{"compound": "amorphous Ga-Zn oxide (Ga:Zn = 2:1)", "system": "Zn atom (bonded to 4 O; 3.86 Å from the defect) at an O vacancy (charge +2; the missing O was bonded to 3 Ga; nearest metals Ga at 2.0 Å, Ga at 2.5 Å, Ga at 3.1 Å, Ga at 3.5 Å and Ga at 3.5 Å)", "method": "LAK on r²SCAN geometries", "remark": "such values missed their lab check; a learned potential made the glass", "QCC C_Q for Zn-67 [MHz]": 13.2}
{"compound": "amorphous Ga-Zn oxide (Ga:Zn = 1:2)", "system": "Zn atom (bonded to 4 O; 3.77 Å from the defect) at interstitial H (charge +1; as a hydroxyl; nearest metals Zn at 2.3 Å, Zn at 2.4 Å, Ga at 2.5 Å, Zn at 2.8 Å and Zn at 3.0 Å)", "method": "HSE06 on r²SCAN geometries", "remark": "such values missed their lab check; a learned potential made the glass", "QCC C_Q for Zn-67 [MHz]": 22.1}
{"compound": "amorphous In-Zn-O with In:Zn = 1:3", "system": "Zn atom (bonded to 4 O; 3.37 Å from the defect) at interstitial H (charge -1; as a hydroxyl; nearest metals In at 2.6 Å, Zn at 2.7 Å, In at 2.7 Å, Zn at 2.9 Å and Zn at 2.9 Å)", "method": "DFT (r2SCAN)", "remark": "such values missed their lab check; a learned potential made the glass; it may ionize in a larger cell; metals trap two of the electrons, and in HSE06 such forms are almost never as stable as charge +1; includes a lasting rearrangement of the glass", "QCC C_Q for Zn-67 [MHz]": 43.4, "asymmetry ηQ of the quadrupole coupling tensor": 0.35}
{"compound": "a-InGaZnO (In:Ga:Zn = 1:4:1)", "system": "Zn atom (bonded to 5 O; 3.00 Å from the defect) at interstitial H (charge +1; as a hydroxyl; nearest metals Ga at 2.4 Å, Ga at 2.4 Å, Ga at 2.8 Å, Zn at 3.0 Å and Ga at 3.1 Å)", "method": "LAK on r²SCAN geometries", "remark": "such values missed their lab check; a learned potential made the glass; the sign means little, as η is near 1", "QCC C_Q for Zn-67 [MHz]": -28.9}
{"compound": "amorphous Ga-Zn-O with Ga:Zn = 1:5", "system": "Zn atom (bonded to 4 O at 1.94 to 2.08 Å), melt-quench model no. 4, without defects", "method": "DFT (r2SCAN)", "remark": "such values missed their lab check; a learned potential made the glass", "QCC C_Q for Zn-67 [MHz]": 22.3, "asymmetry ηQ of the quadrupole coupling tensor": 0.33}
{"compound": "amorphous In-Zn-O with In:Zn = 1:2", "system": "Zn atom (bonded to 4 O; 2.54 Å from the defect) at interstitial H (charge -1; as a hydroxyl; nearest metals Zn at 2.2 Å, Zn at 2.4 Å, Zn at 2.5 Å, Zn at 2.5 Å and Zn at 2.6 Å)", "method": "HSE06 on r²SCAN geometries", "remark": "such values missed their lab check; a learned potential made the glass; it may ionize in a larger cell; metals trap two of the electrons, and in HSE06 such forms are almost never as stable as charge +1; includes a lasting rearrangement of the glass", "QCC C_Q for Zn-67 [MHz]": 19.7}
{"compound": "amorphous In-Zn-O with In:Zn = 2:1", "system": "Zn atom (bonded to 4 O; to 5 O without the defect; 2.46 Å from the defect) at interstitial H (charge -1; as H on metal; nearest metals In at 1.8 Å, Zn at 2.2 Å, Zn at 2.5 Å, In at 2.7 Å and In at 3.0 Å)", "method": "HSE06 on r²SCAN geometries", "remark": "such values missed their lab check; a learned potential made the glass; usually not the lowest form at this charge; includes a lasting rearrangement of the glass", "QCC C_Q for Zn-67 [MHz]": 23.8}
{"compound": "amorphous In-Ga-Zn oxide (In:Ga:Zn = 2:1:3)", "system": "Zn atom (bonded to 4 O at 1.97 to 2.00 Å), defect-free, quenched sample 4", "method": "HSE06 on r²SCAN geometries", "remark": "such values missed their lab check; a learned potential made the glass", "QCC C_Q for Zn-67 [MHz]": -9.8}
{"compound": "amorphous In-Ga-Zn oxide (In:Ga:Zn = 3:2:1)", "system": "Zn atom (neighbours O at 1.95, 1.98, 2.16 and 2.28 Å; H at 1.77 Å; nearest metal In at 3.10 Å; 1.77 Å from the defect) at interstitial H (charge -1; as H on metal; nearest metals Zn at 1.8 Å, In at 1.8 Å, In at 2.7 Å, Zn at 3.3 Å and Zn at 3.3 Å)", "method": "HSE06 on r²SCAN geometries", "remark": "such values missed their lab check; a learned potential made the glass; usually not the lowest form at this charge", "QCC C_Q for Zn-67 [MHz]": -26.3, "asymmetry ηQ of the quadrupole coupling tensor": 0.51}
{"compound": "amorphous In-Zn oxide (In:Zn = 1:1)", "system": "Zn atom (bonded to 4 O; 3.20 Å from the defect) at an O vacancy (charge 0; the missing O was bonded to 3 In; nearest metals In at 2.0 Å, In at 2.3 Å, In at 2.6 Å, Zn at 3.2 Å and Zn at 3.3 Å)", "method": "HSE06 on r²SCAN geometries", "remark": "such values missed their lab check; a learned potential made the glass; it may ionize in a larger cell", "QCC C_Q for Zn-67 [MHz]": 22.4}
{"compound": "a-InGaZnO (In:Ga:Zn = 1:1:2)", "system": "Zn atom (with a share of the trapped electrons; neighbours O at 2.03 and 2.06 Å; H at 1.72 Å; nearest metal Zn at 2.42 Å; 1.52 Å from the defect) at an O vacancy with one H 2.4 Å away (charge -1; as H on metal; the missing O was bonded to 1 In, 1 Ga and 2 Zn; the metals nearest to the vacant site are Zn at 1.5 Å, Zn at 1.6 Å, In at 2.0 Å, Ga at 3.0 Å and Ga at 3.6 Å)", "method": "HSE06 on r²SCAN geometries", "remark": "such values missed their lab check; a learned potential made the glass; it may ionize in a larger cell; metals trap two of the electrons, and in HSE06 such forms are almost never as stable as charge +1; includes a lasting rearrangement of the glass", "QCC C_Q for Zn-67 [MHz]": -13.2, "asymmetry ηQ of the quadrupole coupling tensor": 0.47}
{"compound": "low-density a-InGaZnO4 (ρ = 5.24 g/cm³)", "system": "Zn atom (bonded to 5 O; 3.82 Å from the defect) at an O vacancy with one H 3.9 Å away (charge -1; as H on metal; the missing O was bonded to 2 In and 1 Ga; the metals nearest to the vacant site are In at 1.6 Å, In at 2.0 Å, In at 2.9 Å, In at 3.5 Å and Ga at 3.5 Å)", "method": "LAK on r²SCAN geometries", "remark": "such values missed their lab check; a learned potential made the glass; metals trap two of the electrons, and in HSE06 such forms are almost never as stable as charge +1", "QCC C_Q for Zn-67 [MHz]": 8.9}
{"compound": "amorphous In-Ga-Zn oxide (In:Ga:Zn = 1:1:4)", "system": "Zn atom (bonded to 4 O; to 5 O without the defect; 3.60 Å from the defect) at interstitial H (charge -1; as H on metal; nearest metals Zn at 1.6 Å, Zn at 1.7 Å, Ga at 3.0 Å, Ga at 3.1 Å and Zn at 3.6 Å)", "method": "HSE06 on r²SCAN geometries", "remark": "such values missed their lab check; a learned potential made the glass; usually not the lowest form at this charge", "QCC C_Q for Zn-67 [MHz]": 23.1}
{"compound": "a-InGaZnO (In:Ga:Zn = 10:1:1)", "system": "Zn atom (bonded to 4 O; 3.07 Å from the defect) at an O vacancy (charge +2; the missing O was bonded to 3 In and 1 Zn; nearest metals In at 2.0 Å, Zn at 2.2 Å, In at 2.2 Å, In at 2.9 Å and Zn at 3.1 Å)", "method": "LAK on r²SCAN geometries", "remark": "such values missed their lab check; a learned potential made the glass; includes a lasting rearrangement of the glass", "QCC C_Q for Zn-67 [MHz]": 17.6}
{"compound": "amorphous In-Zn oxide (In:Zn = 1:5)", "system": "Zn atom (bonded to 4 O and 1 H; to 4 O without the defect; 1.68 Å from the defect) at an O vacancy holding two H (charge 0; as two H on metals; the missing O was bonded to 4 Zn; nearest metals Zn at 1.9 Å, Zn at 1.9 Å, Zn at 2.3 Å, Zn at 2.4 Å and Zn at 3.1 Å)", "method": "DFT (r2SCAN)", "remark": "such values missed their lab check; a learned potential made the glass", "QCC C_Q for Zn-67 [MHz]": 29.2, "asymmetry ηQ of the quadrupole coupling tensor": 0.78}
{"compound": "a-InGaZnO (In:Ga:Zn = 2:1:2)", "system": "Zn atom (bonded to 4 O; 3.33 Å from the defect) at an O vacancy holding one H (charge +1; as H on metal; the missing O was bonded to 1 In, 1 Ga and 1 Zn; nearest metals Ga at 1.7 Å, In at 2.3 Å, Zn at 2.4 Å, In at 3.3 Å and Zn at 3.3 Å)", "method": "LAK on r²SCAN geometries", "remark": "such values missed their lab check; a learned potential made the glass; the sign means little, as η is near 1", "QCC C_Q for Zn-67 [MHz]": 10.7}
{"compound": "amorphous Ga-Zn oxide (Ga:Zn = 1:1)", "system": "Zn atom (bonded to 4 O; 3.33 Å from the defect) at interstitial H (charge -1; as a hydroxyl; nearest metals Zn at 2.4 Å, Ga at 2.4 Å, Zn at 2.4 Å, Zn at 2.6 Å and Ga at 3.2 Å)", "method": "HSE06 on r²SCAN geometries", "remark": "such values missed their lab check; a learned potential made the glass; metals trap two of the electrons; includes a lasting rearrangement of the glass; the sign means little, as η is near 1", "QCC C_Q for Zn-67 [MHz]": -23.3}
{"compound": "a-InGaZnO (In:Ga:Zn = 2:3:1)", "system": "Zn atom (bonded to 5 O at 1.94 to 2.18 Å), melt-quench model no. 4, without defects", "method": "DFT (r2SCAN)", "remark": "such values missed their lab check; a learned potential made the glass; the sign means little, as η is near 1", "QCC C_Q for Zn-67 [MHz]": 14.3, "asymmetry ηQ of the quadrupole coupling tensor": 0.98}
{"compound": "amorphous In-Ga-Zn oxide (In:Ga:Zn = 3:1:1)", "system": "Zn atom (bonded to 4 O; 3.73 Å from the defect) at an O vacancy holding one H (charge +1; as H on metal; the missing O was bonded to 1 In and 2 Ga; nearest metals Ga at 1.9 Å, Ga at 2.2 Å, In at 2.8 Å, In at 3.4 Å and In at 3.5 Å)", "method": "DFT (r2SCAN)", "remark": "such values missed their lab check; a learned potential made the glass; the sign means little, as η is near 1", "QCC C_Q for Zn-67 [MHz]": -19.3, "asymmetry ηQ of the quadrupole coupling tensor": 0.94}
{"compound": "a-InGaZnO (In:Ga:Zn = 5:1:6)", "system": "Zn atom (bonded to 4 O; 3.78 Å from the defect) at an O vacancy (charge +2; the missing O was bonded to 4 Zn; nearest metals Zn at 2.0 Å, Zn at 2.1 Å, Zn at 2.1 Å, Zn at 2.3 Å and Ga at 3.3 Å)", "method": "LAK on r²SCAN geometries", "remark": "such values missed their lab check; a learned potential made the glass", "QCC C_Q for Zn-67 [MHz]": 20.8}
{"compound": "amorphous In-Ga-Zn oxide (In:Ga:Zn = 1:2:1)", "system": "Zn atom (bonded to 5 O at 1.93 to 2.15 Å), defect-free, quenched sample 6", "method": "DFT (r2SCAN)", "remark": "such values missed their lab check; a learned potential made the glass", "QCC C_Q for Zn-67 [MHz]": 23.6, "asymmetry ηQ of the quadrupole coupling tensor": 0.47}
{"compound": "amorphous Ga-Zn-O with Ga:Zn = 5:1", "system": "Zn atom (bonded to 5 O at 1.95 to 2.27 Å), melt-quench model no. 6, without defects", "method": "HSE06 on r²SCAN geometries", "remark": "such values missed their lab check; a learned potential made the glass", "QCC C_Q for Zn-67 [MHz]": 31.7}
{"compound": "a-InGaZnO (In:Ga:Zn = 1:3:6)", "system": "Zn atom (bonded to 4 O at 1.89 to 2.06 Å), melt-quench model no. 7, without defects", "method": "HSE06 on r²SCAN geometries", "remark": "such values missed their lab check; a learned potential made the glass", "QCC C_Q for Zn-67 [MHz]": 28.2}